{"formula": "trigonal MgPb₂Se₃", "sg": "P3̄m1, trigonal", "case": "bromine substitutional on selenium (Br_Se) (site 3 of 4), substitution level 1/18", "xc": "DFT-r2SCAN", "ΔE_sub [eV]": 0.15}
{"formula": "monoclinic ordered Cs₀.₂K₀.₈H", "sg": "C2/m, monoclinic", "case": "(100) slab, slab thickness = 11.7 Å", "xc": "DFT-HSE06", "film thickness (nucleus to nucleus) [Å]": 10.50, "minimum nearest-neighbour distance [Å]": 2.567}
{"formula": "tetragonal La₄BiTe₇", "sg": "P4̄m2, tetragonal", "case": "neutral tellurium vacancy (V_Te) (site 5 of 5), 24-site supercell, all Δμ = 0 relative to the elemental phases", "xc": "DFT-PBEsol", "E_form [eV]": 3.45}
{"formula": "orthorhombic CaTi₂O₄", "sg": "Cmcm, orthorhombic", "case": "tellurium substitutional on titanium (Te_Ti), substitution level 1/12", "xc": "DFT-PBEsol", "ΔE_sub [eV]": 6.42}
{"formula": "monoclinic Ag₂HgSnSTe₃", "sg": "Cm, monoclinic", "xc": "SevenNet-0 (machine-learned potential)", "mean atomic volume [Å3/atom]": 32.4}
{"formula": "CdAl2Te4", "sg": "P-42m", "case": "neutral Al vacancy, 28-atom cell, from the pure elements", "xc": "PET-OMat-S (machine-learned potential)", "E_form [eV]": 2.55}
{"formula": "cubic LiSr₄Bi₃O₁₂", "sg": "Im3̄m, cubic", "xc": "mBJ", "CBM effective mass [mₑ]": 0.46}
{"formula": "monoclinic PdGa₃Sn", "sg": "P2₁/m, monoclinic", "case": "(010) slab, slab thickness = 5.8 Å", "xc": "r²SCAN+SOC", "remark": "doubtful: it includes the strain energy of another functional's geometry", "surface energy σ [J m⁻²]": 0.70}
{"formula": "tetragonal Al₂Te₃", "sg": "I4₁md, tetragonal", "lab value": "Al2Te3 (phase not stated): band gap 2.5 eV", "xc": "vdW-DF-cx", "calculated Eg [eV]": 1.83}
{"formula": "alpha-As₂Te₃", "sg": "C2/m, monoclinic", "case": "vanadium substitutional on arsenic (6-fold site), substitution level 1/12", "xc": "SOGGA11", "calculated gap between the highest occupied and lowest unoccupied levels [eV]": 0.000}
{"formula": "cubic Yb₄Rh₇Ge₆", "sg": "Im3̄m, cubic", "case": "neutral rhodium vacancy (V_Rh) (4-fold site), 34-atom host supercell", "xc": "DFT-PBEsol", "spin polarisation of the electronic states near the Fermi level [%]": -15.72, "max. atomic spin moment ms [μB]": 0.214}
{"formula": "orthorhombic MgPt₃", "sg": "Cmmm, orthorhombic", "case": "neutral magnesium antisite on the platinum site (Mg_Pt) (next to 4 Mg and 8 Pt), supercell size: 32 atoms, chemical potential limit: Pt-rich", "xc": "optB88-vdW", "remark": "doubtful: it includes the strain energy of another functional's geometry", "E_form [eV]": 1.69}